We ran r2SCAN+rVV10 on one CH4 molecule in p-OSG (SiCOH) with 2 CH3 per 3 Si (cell composition Si27C18O45H54) (at the bottleneck of one simulation cell, centered 3.16 Å from the nearest atom of the unperturbed glass, shortest guest–host contact H···H 2.90 Å) (remark: not checked against measurements; the glass is a bond-switching model) and found that its barrier to permeation (highest point of the easiest path through the glass, relative to the free gas) is -0.14 eV, its barrier to diffusion (highest point of the easiest path through the glass, relative to the lowest site) is 0.08 eV and its zero-point correction to the barrier to permeation is 0.03 eV.
We ran r2SCAN+rVV10 on one He atom in densified a-SiO2 (at one cell's limiting aperture, a ring window of 8 Si and 8 O atoms, centered 1.96 Å from the closest atom of the undeformed glass, nearest contact He–O 2.23 Å) (remark: not checked against measurements; the glass is a bond-switching model) and found that its barrier to permeation (highest point of the easiest path through the glass, relative to the free gas) is 0.31 eV, its barrier to diffusion (highest point of the easiest path through the glass, relative to the lowest site) is 0.36 eV and its zero-point correction to the barrier to permeation is 0.05 eV.
We ran PBE0-D3(BJ) on r2SCAN+rVV10 geometries on one He atom in hydrogen-free a-SiOC containing 9 at.% carbon (Si42C10O64 cell) (closest guest–host pair He···O at 2.87 Å, in one cell's bottleneck, bounded by a ring of 12 Si, 1 C and 11 O and centred 2.86 Å from the nearest atom of the glass without the guest) (remark: not checked against measurements; the glass is a bond-switching model; the top is approximate, as no saddle converged) and found that its barrier to permeation (highest point of the easiest path through the glass, relative to the free gas) is -0.03 eV and its barrier to diffusion (highest point of the easiest path through the glass, relative to the lowest site) is 0.01 eV.
When one HCl molecule in amorphous SiO2 (OH/Si = 1/6, modeled as Si36O75H6) (at the bottleneck of one simulation cell, centered 0.51 Å from the nearest atom of the unperturbed glass, shortest guest–host contact H···O 1.60 Å) is calculated with PBE0-D3(BJ) on r2SCAN+rVV10 geometries (remark: not checked against measurements; the glass is a bond-switching model; the top is approximate, as no saddle converged), the barrier to permeation (highest point of the easiest path through the glass, relative to the free gas) is 0.79 eV and the barrier to diffusion (highest point of the easiest path through the glass, relative to the lowest site) is 1.18 eV.
When one CO molecule in amorphous C96H54 (a-C:H, [H] = 36 at.%) (one cell's permeation bottleneck, inside a ring of 23 C, center 1.57 Å from the nearest original glass atom position, tightest contact 2.06 Å from O to H) is calculated with rev-vdW-DF2 on r2SCAN+rVV10 geometries (remark: not checked against measurements; the glass is a bond-switching model; for the intact gas, which may also react with the glass), the barrier to permeation (highest point of the easiest path through the glass, relative to the free gas) is 1.71 eV and the barrier to diffusion (highest point of the easiest path through the glass, relative to the lowest site) is 1.54 eV.
When one H2 molecule in P-doped amorphous SiO2 (PSG) with eight Si atoms for every P atom (simulation cell Si32P4O74) (closest guest–host pair H···O at 2.24 Å, in one cell's bottleneck, bounded by a ring of 9 Si, 1 P and 10 O and centred 2.29 Å from the nearest atom of the glass without the guest) is calculated with r2SCAN+rVV10 (remark: not checked against measurements; the glass is a bond-switching model), the barrier to permeation (highest point of the easiest path through the glass, relative to the free gas) is 0.25 eV, the barrier to diffusion (highest point of the easiest path through the glass, relative to the lowest site) is 0.39 eV and the zero-point correction to the barrier to permeation is 0.13 eV.
When one H2 molecule in hydrogenated amorphous silicon carbide (SiC:H) with 42% H (modelled as Si40C44H60) (at one cell's bottleneck, in a ring of 11 Si and 11 C atoms, centred 1.59 Å from the nearest atom of the undisturbed glass, closest contact H to H 1.66 Å) is calculated with r2SCAN+rVV10 (remark: not checked against measurements; the glass is a bond-switching model), the barrier to permeation (highest point of the easiest path through the glass, relative to the free gas) is 0.77 eV, the barrier to diffusion (highest point of the easiest path through the glass, relative to the lowest site) is 0.88 eV and the zero-point correction to the barrier to permeation is 0.12 eV.
We ran r2SCAN on r2SCAN+rVV10 geometries on one Ar atom in non-crystalline SiBCN with 8 atom % H (represented by Si28B24N54C8H10) (one cell's bottleneck, 8 Si/3 B/11 N ring, center 1.98 Å from nearest pristine-glass atom, min. contact 2.27 Å (Ar–H)) (remark: not checked against measurements; the glass is a bond-switching model) and found that its barrier to permeation (highest point of the easiest path through the glass, relative to the free gas) is 1.76 eV.
We ran r2SCAN+rVV10 on one HF molecule in BPSG dielectric containing three boron and two phosphorus atoms per 14 silicon atoms (represented by Si28B6P4O75) (site: bottleneck of one cell, ring atoms: 9 Si, 2 B, 2 P, 13 O, center to nearest atom of undisturbed glass: 2.33 Å, closest contact: H–O 1.65 Å) (remark: not checked against measurements; the glass is a bond-switching model; for the intact gas, which may also react with the glass) and found that its barrier to permeation (highest point of the easiest path through the glass, relative to the free gas) is -0.21 eV, its barrier to diffusion (highest point of the easiest path through the glass, relative to the lowest site) is 0.69 eV and its zero-point correction to the barrier to permeation is 0.08 eV.
When one Ar atom in non-crystalline Al2O3 (at the migration bottleneck of one model cell, inside a ring containing 5 Al and 5 O, centre 1.9 Å from the nearest atom of the guest-free glass, minimum guest–host distance 2.46 Å (Ar–Al)) is calculated with rev-vdW-DF2 on r2SCAN+rVV10 geometries (remark: not checked against measurements; a learned potential made the glass; bonds of the glass change), the barrier to permeation (highest point of the easiest path through the glass, relative to the free gas) is 4.68 eV and the barrier to diffusion (highest point of the easiest path through the glass, relative to the lowest site) is 3.49 eV.
When one Xe atom in amorphous SiN:H containing 20 at.% hydrogen (modeled as Si44N62H26) (at the bottleneck of one cell, in a ring of 7 Si and 7 N atoms, centered 1.71 Å from the nearest atom of the unperturbed glass, shortest contact Xe–H 2.51 Å) is calculated with rev-vdW-DF2 on r2SCAN+rVV10 geometries (remark: not checked against measurements; the glass is a bond-switching model; bonds of the glass change), the barrier to permeation (highest point of the easiest path through the glass, relative to the free gas) is 5.63 eV and the barrier to diffusion (highest point of the easiest path through the glass, relative to the lowest site) is 4.19 eV.
We ran PBE0-D3(BJ) on r2SCAN+rVV10 geometries on one CO2 molecule in a-Si:H with 10 at.% H (H12Si108 model) (remark: not checked against measurements; a learned potential made the glass; for the intact gas, which may also react with the glass; may be too low, as a cell with no path isn't counted) and found that its barrier to permeation (highest point of the easiest path through the glass, relative to the free gas, median from one cell) is 1.35 eV and its barrier to diffusion (highest point of the easiest path through the glass, relative to the lowest site, median from one cell) is 1.29 eV.
We ran r2SCAN on r2SCAN+rVV10 geometries on one He atom in hydrogenated amorphous silicon carbonitride (a-SiCN:H, 39 at.% H, Si36N22C28H54 cell) (remark: not checked against measurements; the glass is a bond-switching model) and found that its barrier to permeation (highest point of the easiest path through the glass, relative to the free gas, median over 5 cells) is 0.16 eV and its barrier to diffusion (highest point of the easiest path through the glass, relative to the lowest site, median over 5 cells) is 0.15 eV.
When one HCl molecule in organosilicate glass (SiCOH) with CH2 as a quarter of its bridges (modelled as Si32C16O48H32) (at one cell's bottleneck, in a ring of 9 Si, 3 C and 6 O atoms, centred 0.81 Å from the nearest atom of the undisturbed glass, closest contact H to O 1.61 Å) is calculated with r2SCAN+rVV10 (remark: not checked against measurements; the glass is a bond-switching model; the top is approximate, as no saddle converged), the barrier to permeation (highest point of the easiest path through the glass, relative to the free gas) is 1.05 eV, the barrier to diffusion (highest point of the easiest path through the glass, relative to the lowest site) is 1.53 eV and the zero-point correction to the barrier to permeation is 0.07 eV.
When one H2 molecule in amorphous Nb2O5 (at one cell's bottleneck, in a ring of 5 Nb and 5 O atoms, centred 2.12 Å from the nearest atom of the undisturbed glass, closest contact H to O 2.22 Å) is calculated with r2SCAN+rVV10 (remark: not checked against measurements; a learned potential made the glass), the barrier to permeation (highest point of the easiest path through the glass, relative to the free gas) is 0.51 eV, the barrier to diffusion (highest point of the easiest path through the glass, relative to the lowest site) is 0.68 eV and the zero-point correction to the barrier to permeation is 0.14 eV.
We ran PBE0-D3(BJ) on r2SCAN+rVV10 geometries on one He atom in amorphous AlN (at one cell's bottleneck, in a ring of 5 Al and 5 N atoms, centred 1.12 Å from the nearest atom of the undisturbed glass, closest contact He to N 2.02 Å) (remark: not checked against measurements; a learned potential made the glass; bonds of the glass change) and found that its barrier to permeation (highest point of the easiest path through the glass, relative to the free gas) is 2.53 eV and its barrier to diffusion (highest point of the easiest path through the glass, relative to the lowest site) is 2.20 eV.
When one NO molecule in hydrogenated amorphous silicon carbonitride (a-SiCN:H, 21 at.% H, Si46N32C26H28 cell) is calculated with rev-vdW-DF2 on r2SCAN+rVV10 geometries (remark: not checked against measurements; the glass is a bond-switching model; the search can miss sites where the gas takes an electron or reacts; for the intact gas, which may also react with the glass; may be too low, as a cell with no path isn't counted; in some cells the gas reacts beyond the saddle), the barrier to permeation (highest point of the easiest path through the glass, relative to the free gas, median over 3 cells) is 0.93 eV and the barrier to diffusion (highest point of the easiest path through the glass, relative to the lowest site, median over 3 cells) is 1.30 eV.
We ran rev-vdW-DF2 on r2SCAN+rVV10 geometries on one H2O molecule in Si44O66 model of amorphous SiOₓ with x = 1.5 (at one cell's limiting aperture, a ring window of 6 Si and 6 O atoms, centered 2.13 Å from the closest atom of the undeformed glass, nearest contact H–O 1.79 Å) (remark: not checked against measurements; the glass is a bond-switching model) and found that its barrier to permeation (highest point of the easiest path through the glass, relative to the free gas) is 0.71 eV and its barrier to diffusion (highest point of the easiest path through the glass, relative to the lowest site) is 1.28 eV.
When one CO2 molecule in organosilicate glass (SiCOH) with CH3/Si = 1/3 (Si30C10O55H30 model) (one supercell's bottleneck, ring window of 11 Si + 11 O atoms, centered 1.64 Å from the nearest atom of the guest-free host, minimum contact distance d(O–H) = 2.38 Å) is calculated with r2SCAN on r2SCAN+rVV10 geometries (remark: not checked against measurements; the glass is a bond-switching model), the barrier to permeation (highest point of the easiest path through the glass, relative to the free gas) is 0.54 eV and the barrier to diffusion (highest point of the easiest path through the glass, relative to the lowest site) is 0.70 eV.
When one Kr atom in non-crystalline HfSiO4 is calculated with r2SCAN on r2SCAN+rVV10 geometries (remark: not checked against measurements; a learned potential made the glass; in some cells the top is approximate, as no saddle converged), the barrier to permeation (highest point of the easiest path through the glass, relative to the free gas, median over 5 cells) is 3.03 eV and the barrier to diffusion (highest point of the easiest path through the glass, relative to the lowest site, median over 5 cells) is 2.49 eV.
We ran r2SCAN+rVV10 on one He atom in non-crystalline GeS2 (at the bottleneck of one simulation cell, centered 2.49 Å from the nearest atom of the unperturbed glass, shortest guest–host contact He···S 2.69 Å) (remark: not checked against measurements; a learned potential made the glass) and found that its barrier to permeation (highest point of the easiest path through the glass, relative to the free gas) is 0.27 eV, its barrier to diffusion (highest point of the easiest path through the glass, relative to the lowest site) is 0.29 eV and its zero-point correction to the barrier to permeation is 0.04 eV.
When one He atom in non-crystalline Si2N2O is calculated with r2SCAN+rVV10 (remark: not checked against measurements; a learned potential made the glass), the barrier to permeation (highest point of the easiest path through the glass, relative to the free gas, median over 5 cells) is 0.93 eV, the barrier to permeation with zero-point energy (highest point of the easiest path through the glass, relative to the free gas, median over 5 cells) is 1.00 eV, the barrier to diffusion (highest point of the easiest path through the glass, relative to the lowest site, median over 5 cells) is 0.87 eV and the barrier to diffusion with zero-point energy (highest point of the easiest path through the glass, relative to the lowest site, median over 5 cells) is 0.91 eV.
We ran r2SCAN+rVV10 on one Xe atom in non-crystalline Si4O5N2 (closest guest–host pair Xe···O at 2.69 Å, in one cell's bottleneck, bounded by a ring of 6 Si, 1 N and 5 O and centred 1.95 Å from the nearest atom of the glass without the guest) (remark: not checked against measurements; a learned potential made the glass) and found that its barrier to permeation (highest point of the easiest path through the glass, relative to the free gas) is 4.58 eV, its barrier to diffusion (highest point of the easiest path through the glass, relative to the lowest site) is 4.77 eV and its zero-point correction to the barrier to permeation is 0.02 eV.
We ran r2SCAN on r2SCAN+rVV10 geometries on one He atom in fluorosilicate glass (SiOF) with 7% F (modelled as Si36F8O68) (remark: not checked against measurements; the glass is a bond-switching model) and found that its barrier to permeation (highest point of the easiest path through the glass, relative to the free gas, median over 5 cells) is 0.19 eV and its barrier to diffusion (highest point of the easiest path through the glass, relative to the lowest site, median over 5 cells) is 0.20 eV.